Simulation summary

monoclinic Al7Cu4Mg3 (C2/m) / r²SCAN / electrons per atom (filled shells, Cu 3d): 9.7 / band centre from the Fermi level (filled shells, Cu 3d): -3.97 eV / electrons per atom (filled shells, Al 3p): 2.6 / band centre from the Fermi level (filled shells, Al 3p): -3.70 eV
trigonal Fe2Cr3V4 (P-3m1) / r²SCAN / electrons per atom (filled shells, V 3d): 3.9 / band centre from the Fermi level (filled shells, V 3d): -1.97 eV / electrons per atom (filled shells, Cr 3d): 5.2 / band centre from the Fermi level (filled shells, Cr 3d): -2.11 eV / electrons per atom (filled shells, Fe 3d): 6.7 / band centre from the Fermi level (filled shells, Fe 3d): -2.99 eV
monoclinic Rb4SbBr (C2/c) / r²SCAN+rVV10 / electrons per atom (filled shells, Br 4p): 5.8 / band centre from the valence band top (filled shells, Br 4p): -4.21 eV
trigonal ZnAcIO6 (P312) / r²SCAN / electrons per atom (filled shells, Zn 3d): 9.9 / band centre from the valence band top (filled shells, Zn 3d): -3.97 eV / electrons per atom (filled shells, Ac 6d): 1.0 / band centre from the valence band top (filled shells, Ac 6d): -3.19 eV / electrons per atom (filled shells, Ac 5f): 0.4 / band centre from the valence band top (filled shells, Ac 5f): -2.54 eV
Rb2NpO2Br4 (C2/m) / r²SCAN+U / electrons per atom (filled shells, O 2p): 4.3 / band centre from the valence band top (filled shells, O 2p): -3.02 eV / electrons per atom (filled shells, Br 4p): 5.5 / band centre from the valence band top (filled shells, Br 4p): -0.86 eV
monoclinic Ni5Ge (C2/m) / r²SCAN / electrons per atom (filled shells, Ni 3d): 8.9 / band centre from the Fermi level (filled shells, Ni 3d): -2.11 eV / electrons per atom (filled shells, Ge 4s): 1.5 / band centre from the Fermi level (filled shells, Ge 4s): -10.10 eV / electrons per atom (filled shells, Ge 4p): 3.2 / band centre from the Fermi level (filled shells, Ge 4p): -5.02 eV
La3SnN (Pm-3m) / r²SCAN+rVV10 / electrons per atom (filled shells, Sn 5p): 2.9 / band centre from the Fermi level (filled shells, Sn 5p): -2.03 eV / electrons per atom (filled shells, N 2p): 3.9 / band centre from the Fermi level (filled shells, N 2p): -3.22 eV
monoclinic Zn2Cu4Ba3 (C2/m) / r²SCAN / electrons per atom (filled shells, Ba 5p): 6.0 / band centre from the Fermi level (filled shells, Ba 5p): -14.18 eV / electrons per atom (filled shells, Cu 3d): 9.8 / band centre from the Fermi level (filled shells, Cu 3d): -2.97 eV / electrons per atom (filled shells, Zn 3d): 10 / band centre from the Fermi level (filled shells, Zn 3d): -7.31 eV